DFT results

1. free-standing Hf0.5Zr0.5O2 slab (parent phase: tetragonal P42/nmc, orientation: (101), cation layers: 5), Miller indices referred to a 3.6 × 3.6 × 5.2 Å cell, alternating Hf and Zr planes, 1×2 supercell, clean surfaces: one-shot HSE06 on r²SCAN+rVV10 orbitals and geometries (remark: not checked against measurements; it may have no barrier to the lower form; only metastable) surface energy (mean of both faces) 1.14 J/m2, energy relative to the bulk monoclinic (P21/c) phase 447.2 meV per cation
2. Co [#225], (3 -1 1) face, stepped surface with (100) terraces, unreconstructed: DFT-PBEsol (remark: not checked against measurements) surface energy 2.96 J/m2
3. polar o-phase (Pca21) ZrO2 (010) film with 2 layers of metal ions and vacuum on both sides, bulk polarization along c, pristine surfaces: HSE06 on r²SCAN+rVV10 geometries (remark: not checked against measurements; it may have no barrier to the lower form; only metastable) surface energy (mean of both faces) 1.57 J/m2, energy relative to the bulk monoclinic (P21/c) phase 1378.3 meV per cation
4. free-standing (100) slab of antipolar orthorhombic (Pbca) HfO2 with 2 cation layers, Miller indices referred to a 10.0 × 5.2 × 5.0 Å cell, clean surface: HSE06 on r²SCAN+rVV10 geometries (remark: not checked against measurements; it may have no barrier to the lower form; only metastable) surface energy (mean of both faces) 1.78 J/m2, energy relative to the bulk monoclinic (P21/c) phase 1517.2 meV per cation, magnitude of the difference between its faces' vacuum levels 0.00 eV
5. unsupported GaN(110) film (NaCl structure, Fm-3m, 9 cation layers), unpassivated: LDA on r²SCAN+rVV10 geometries (remark: not checked against measurements; unsure, as the film's gap is nearly or fully closed in r2SCAN+rVV10; it may have no barrier to the lower form; only metastable) surface energy (mean of both faces) 2.12 J/m2, energy relative to the bulk wurtzite (P63mc) phase 1241.7 meV per cation, magnitude of the difference between its faces' vacuum levels 0.01 eV
6. a free-standing (0001) film of 4 cation layers cut from hexagonal (P-3m1) La2O3, indexed on a 3.9 × 3.9 × 6.1 Å cell, 2×2 cell, with 3 NH3 taken up on each face per 53 Å² cell: one-shot HSE06 on r²SCAN+rVV10 orbitals and geometries (remark: not checked against measurements) surface energy (mean of both faces, relative to the crystal and free NH3 at 0 K) 0.37 J/m2, energy relative to the bulk hexagonal (P-3m1) phase and free NH3 at 0 K 152.9 meV per cation, energy change from the bare film (per NH3 taken up, negative if favorable) -0.395 eV
7. freestanding (110)-oriented cubic fluorite CeO2 (Fm-3m) film 8 cation layers thick, under +2% biaxial strain, clean surfaces: one-shot HSE06 on r²SCAN+rVV10 orbitals and geometries (remark: not checked against measurements) surface energy (mean of both faces, relative to the equally strained crystal) 1.16 J/m2, energy relative to the bulk cubic (fluorite, Fm-3m) phase without strain 440.6 meV per cation, energy of the equally strained crystal that it was cut from relative to the bulk cubic (fluorite, Fm-3m) phase without strain 47.1 meV per cation
8. a free-standing (101) film of 6 cation layers cut from rutile (P42/mnm) GeO2, 2×1 cell, with 1 × (3 O replaced by 2 N) on each face per 46 Å² cell: r²SCAN+rVV10 (remark: not checked against measurements) surface energy (mean of both faces, relative to the crystal and free NH3 and H2O at 0 K) 2.84 J/m2, energy relative to the bulk rutile (P42/mnm) phase and free NH3 and H2O at 0 K 684.1 meV per cation, energy change from the bare film (per 3 O replaced by 2 N, taking up NH3 and giving off H2O, negative if favorable) 2.240 eV, magnitude of the difference between its faces' vacuum levels 0.00 eV, change in ionisation energy from the bare film (from the bulk band edge, mean of both faces) 0.48 eV
9. freestanding ZnO thin film with (0001) orientation and 10 cation layers derived from the wurtzite structure (P63mc), 2×2 cell, 1 O²⁻ added on the positive face and 1 O²⁻ removed from the negative face per 36 Å² cell: r²SCAN on r²SCAN+rVV10 geometries (remark: not checked against measurements; the relaxation didn't fully converge; unsure, as the film's gap is nearly or fully closed in r2SCAN+rVV10) surface energy (mean of both faces) 1.59 J/m2, energy relative to the bulk wurtzite (P63mc) phase 179.2 meV per cation, energy change from the bare film (per pair of charges put on the faces, negative if favorable) -1.893 eV, vacuum level at the polarization's positive face minus that at its negative face 0.32 eV
10. free-standing θ-Al2O3(010) slab (C2/m) with 10 cation layers, top and bottom surfaces each with 3 HF added per 64 Å², Miller indices of the 11.8 × 2.9 × 5.6 Å cell: r²SCAN+rVV10 (remark: not checked against measurements) surface energy (mean of both faces, relative to the crystal and free HF at 0 K) 0.30 J/m2, energy relative to the bulk α (corundum, R-3c) phase and free HF at 0 K 136.1 meV per cation, energy of the crystal that it was cut from relative to the bulk α (corundum, R-3c) phase 76.9 meV per cation, energy change from the bare film (per HF taken up, negative if favorable) -2.463 eV
11. TiN [#225], (7 11 9) face, N-ended (111) vicinal, unreconstructed, ground-state edge termination (PBEsol, chemical potentials halfway between the elemental limits), lowest-coordinated N with CN = 3, 1 N atom missing per step period relative to bulk plus terraces: LDA on rescaled PBEsol geometries (remark: not checked against measurements) surface energy (chemical potentials midway between the pure elements' limits) 3.68 J/m2